Computed values

TiMoS₃Se (P3m1, trigonal), uniaxial strain ∥ [112̄0]: -1.5%
functional: GFN1-xTB (tight binding)
remark: doubtful: it relaxed to a cell whose proportions differ from the given one's by over 8%
V/N: 18.0 Å3/atom